Calculated properties

r2SCAN run on MnCu4In [P63mc], (10-10) surface, 8.4 Å film (remark: doubtful: the result may have an error that comes from the set-up or the analysis) finished: max. atomic spin moment ms = 4.335 μB
r2SCAN+rVV10 run on NaCdVO4 [Cmcm, #63], substitutional chlorine impurity at the oxygen site (2-fold site), substituted fraction x = 1/16 (remark: doubtful: differences from other cells or methods may come from unequal k-meshes, smearings or other settings) finished: max. atomic spin moment ms = 0.705 μB
r2SCAN run on HCrO2 [Cc] finished: max. atomic spin moment ms = 2.527 μB
PBEsol run on epsilon-TiO, substitutional chromium impurity at the titanium site (3-fold site), substituted fraction x = 1/18 (remark: doubtful: differences from other cells or methods may come from unequal k-meshes, smearings or other settings) finished: max. atomic spin moment ms = 1.972 μB
MS0 run on Sr2AgAuO4 [C2/m, #12], neutral silver antisite on the strontium site, 24-atom supercell finished: max. atomic spin moment ms = 0.225 μB
r2SCAN run on Ni4ZnO5, (001)-oriented slab, film thickness ~7 Å, {110}-oriented with respect to the parent cubic axes, Mn in place of the outermost Ni finished: max. atomic spin moment ms = 4.402 μB
vdW-DF2 run on VAlO3(100) surface [P2_1/m, #11], 19.6 Å thin film (remark: not the ground state) finished: max. atomic spin moment ms = 1.866 μB
r2SCAN+rVV10 run on ZnIn11As10Sb2 [Fmm2, #42] (remark: doubtful) finished: max. atomic spin moment ms = 0.057 μB
SOGGA run on NaCuF3 [Pnma, #62] finished: max. atomic spin moment ms = 0.001 μB
r2SCAN run on Cs2MoOF5 [I4mm, #107] finished: max. atomic spin moment ms = 0.897 μB
EV93 run on HFeO2 [P1, #1] finished: max. atomic spin moment ms = 3.845 μB; vs measured: HFeO2 (α (goethite), Pnma): ordered moment 4 μB (for Fe)
MN15-L run on K2MnH6 [Fm-3m], Al substituting for Mn, 1 in 4 finished: max. atomic spin moment ms = 3.660 μB
GAM run on Mn2Cr3GaS8 [R-3m, #166] finished: max. atomic spin moment ms = 4.340 μB
PBEsol+U run on PuSF [P4/nmm, #129] (remark: doubtful: the result may have an error that comes from the set-up or the analysis) finished: max. atomic spin moment ms = 4.625 μB
HLE17 run on NiGaAlO4 [Imma, #74], substitutional tin impurity at the gallium site, substituted fraction x = 1/4 (remark: not the ground state) finished: max. atomic spin moment ms = 1.559 μB
HSEsol run on Ca2MnO4, (010)-oriented slab, around 14 Å in thickness, indices relative to the ordered structure's axes finished: max. atomic spin moment ms = 2.817 μB
r2SCAN run on NiGaF6(10-10) surface [R-3, #148], 4.2 Å thin film (remark: doubtful) finished: max. atomic spin moment ms = 2.089 μB
EV93 run on KUF6 [R-3] finished: max. atomic spin moment ms = 1.076 μB
HSE06 run on CoAg [R-3m, #166], substitutional manganese impurity at the cobalt site, substituted fraction x = 1/16 finished: max. atomic spin moment ms = 4.166 μB
BEEF-vdW run on Ra2YOsO6 [Fm-3m, #225] (remark: not the ground state) finished: max. atomic spin moment ms = 2.019 μB
HSE06+D3 run on OsHBr4Cl2 [P-1] finished: max. atomic spin moment ms = 2.047 μB, ΔE_mix vs. C2/m OsHBr6 and C2/m OsHCl6 = 1.428 meV atom⁻¹
r2SCAN+rVV10 run on hexagonal perovskite RbCoCl3(11-20) surface, 6.9 Å thin film finished: max. atomic spin moment ms = 2.628 μB
r2SCAN+D3(BJ) run on K2NiF4-type Ba2ZrO4, substitutional cesium impurity at the barium site, substituted fraction x = 1/10 finished: max. atomic spin moment ms = 0.209 μB
HSE06+D3(BJ) run on In6Ga2Te3Se5 [P3m1, #156], neutral indium vacancy (site 3 of 6), 48-atom supercell finished: max. atomic spin moment ms = 0.094 μB
r2SCAN run on Na15PbLi16S16 [I4mm, #107] finished: max. atomic spin moment ms = 0.317 μB
HSE06 run on Ti3CrN4(11-20) surface [R-3m, #166], 5.9 Å thin film (remark: doubtful: the result may have an error that comes from the set-up or the analysis) finished: max. atomic spin moment ms = 2.628 μB
v2-sregTM run on K2RuBr6(110) surface [C2/m, #12], 11.7 Å thin film finished: max. atomic spin moment ms = 1.470 μB
PBEsol+D3(BJ) run on Ga2B4As3Sb3 [P3m1, #156], neutral arsenic vacancy (next to 1 B), 36-atom supercell finished: max. atomic spin moment ms = 0.483 μB
r2SCAN run on Cs2OsO2F4 [C2/m, #12], neutral fluorine interstitial, 36-atom supercell (remark: doubtful: differences from other cells or methods may come from unequal k-meshes, smearings or other settings) finished: max. atomic spin moment ms = 0.216 μB
mTASK run on MgFeF4 [C2/c, #15] finished: max. atomic spin moment ms = 3.815 μB
HSE06 run on MnCo3Ga2 [Cmmm, #65], neutral cobalt vacancy (14-fold site), 24-atom supercell finished: max. atomic spin moment ms = 3.829 μB
N12 run on CaCrF6 [R-3, #148] finished: max. atomic spin moment ms = 1.828 μB